DFT results

Q: What does r2SCAN+rVV10 give for the reaction O-Ta(OEt)4* + H2O → O-Ta(OH)(OEt)3* + EtOH (co-reactant's ligand exchange; following O-H* + Ta(OEt)5 → O-Ta(OEt)4* + EtOH; the grafted Ta is bonded to one O and one OH of the surface) on hydroxylated α-cristobalite SiO2(101) (single silanols, 4.9 OH/nm²) (lateral cell size 1.63 nm²)?
A: The post-reaction HOMO level of the slab relative to E_vac (any gaseous by-product removed) is -6.72 eV, the lowest unoccupied orbital energy of the slab on the vacuum scale after the step, once any gaseous product has left is -1.52 eV and the Δμ_z per cell (z outward, surface after the step minus surface before, any gaseous product removed) is -0.20 e Å.

Task: estimate the r2SCAN+rVV10 result for the etch step (*Si)SiH3 → *SiH + SiH2(g) (SiH2 leaving; once the site has reacted with 2 H2) on Si0.5Ge0.5(100)-(2×1), with one H on each dimer atom (at the Si that starts bonded to H at 1.48, H at 1.48, H at 1.49 and Si at 2.35 Å, whose 1.48 Å bond breaks, whose 2.35 Å bond breaks, 1.22 nm² cell) (remark: its k-points omit Γ, so the gap may be too wide; one random arrangement of the alloy).
Answer: E_HOMO − E_vac of the slab before reaction -5.10 eV and energy of the lowest unoccupied state of the initial slab, referenced to vacuum -3.30 eV

Q: What does r2SCAN+rVV10 give for the etch step (*N)2(*NH)SiF + HF(g) + HF(g) → (*N)(*NH)SiF2 + *NH + HF(g) (HF breaking the Si-N back bond (to *N), with a second HF as the proton's relay) on β-Si3N4(0001) surface with 6.0 F atoms and 6.0 NH groups per nm² (1.50 nm² slab model) (remark: one edge is a state of the slab's back; the product has a lower form)?
A: The E_HOMO of the reacted slab (E_vac = 0, any gas product removed) is -6.26 eV and the lowest unoccupied orbital energy ε_LUMO of the slab relative to E_vac (post-step, any volatile product removed) is -1.64 eV.

Q: What does r2SCAN+rVV10 give for the etch step (*Si)(*SiH)2Si(CH3) + H2O(g) → (*Si)(*SiH)Si(CH3)(OH) + *SiH2 (H2O breaking the Si-Si chain bond) on H-terminated Si(110) (one H per surface Si atom) (1.25 nm² slab model) (remark: its k-points omit Γ, so the gap may be too wide)?
A: The E_HOMO − E_vac of the slab before reaction is -5.19 eV and the energy of the lowest unoccupied state of the initial slab, referenced to vacuum is -3.11 eV.

Task: estimate the r2SCAN+rVV10 result for the etch step (*Br)(*O)(*OH)2AlBr2 → the surface without it + AlBr3(g) (AlBr3 leaving; once the site has reacted with 3 HBr) on pristine amorphous Al2O3 (at the Al that starts bonded to O at 1.86, O at 1.92, O at 1.96, Br at 2.42, Br at 2.60 and Br at 2.65 Å, whose 1.92 Å bond breaks, whose 1.86 Å bond breaks, whose 1.96 Å bond breaks, 1.11 nm² cell) (remark: one patch of a glass that a learned potential made).
Answer: E_HOMO − E_vac of the slab before reaction -7.23 eV, energy of the lowest unoccupied state of the initial slab, referenced to vacuum -3.92 eV, E_HOMO of the reacted slab (E_vac = 0, any gas product removed) -6.79 eV and lowest unoccupied orbital energy ε_LUMO of the slab relative to E_vac (post-step, any volatile product removed) -2.55 eV

Q: What does r2SCAN+rVV10 give for the etch step (*Ge)2(*GeBr)GeBr + NH3(g) → (*Ge)2(*GeBr)Ge(NH2) + HBr(g) (NH3 replacing Br) on Br-terminated Ge(100)-(2×1) (one Br per dimer atom) (1.28 nm² slab model) (remark: its k-points omit Γ, so the gap may be too wide)?
A: The E_HOMO − E_vac of the slab before reaction is -6.04 eV, the energy of the lowest unoccupied state of the initial slab, referenced to vacuum is -4.78 eV, the E_HOMO of the reacted slab (E_vac = 0, any gas product removed) is -5.88 eV and the lowest unoccupied orbital energy ε_LUMO of the slab relative to E_vac (post-step, any volatile product removed) is -4.58 eV.

Q: What does r2SCAN+rVV10 give for the etch step CH2F2(g) → CH2F (on 1 O and 1 Sn) + F (on 1 Sn) (CH2F2 breaking its C-F bond) on bare rutile SnO2(110) (1.29 nm² cell) (remark: sensitive to the slab's thickness)?
A: The E_HOMO − E_vac of the slab before reaction is -7.83 eV, the energy of the lowest unoccupied state of the initial slab, referenced to vacuum is -6.43 eV and the dipole change Δμ per cell along the outward surface normal (TS minus starting surface) is 0.32 e Å.

Task: estimate the r2SCAN+rVV10 result for a neutral As atom on N's site in AlN(0001)-2x2 (clean, with Al adatoms) (lateral cell size 1.00 nm²) (remark: includes a rearrangement of the surface; its k-points omit Γ, so the gap may be too wide).
Answer: highest occupied level of the slab with As in the second atomic layer, relative to vacuum -4.19 eV, lowest unoccupied level of the slab with arsenic in the second atomic layer, relative to vacuum -3.04 eV, highest occupied level of the slab (with As in the fourth atomic layer, relative to vacuum) -4.40 eV and lowest unoccupied level of the slab (with As in the fourth atomic layer, relative to vacuum) -3.05 eV

Task: estimate the r2SCAN+rVV10 result for a neutral Ga atom on Si's site in H-covered Si(001)-2×1, strained by −3.0% in its plane (2.22 nm² cell) (remark: its k-points omit Γ, so the gap may be too wide).
Answer: highest occupied level of the slab with Ga in the top atomic layer, relative to vacuum -5.01 eV, lowest unoccupied state of the slab with Ga in the first atomic layer, relative to E_vac -4.79 eV, highest occupied level of the slab with Ga in the second atomic layer, relative to vacuum -4.92 eV and lowest unoccupied level of the slab with gallium in the second atomic layer, relative to vacuum -4.81 eV

Task: estimate the r2SCAN+rVV10 result for 2D MoS2 (one monolayer thick) after uptake of 2.9 H atoms per nm² (A = 1.40 nm² per surface cell) (remark: a rebuilt layer, which a real surface needn't reach).
Answer: HOMO level of the slab relative to vacuum -5.26 eV and conduction band minimum of the slab relative to vacuum -4.32 eV